DFT results

Within HSE06, an arsenic substitutional on indium in zinc-blende InSb (space group F-43m) is found to have a d_min(As–Sb), q = +2 of 2.74 Å and an As off-site displacement, q = +2 of 0.00 Å.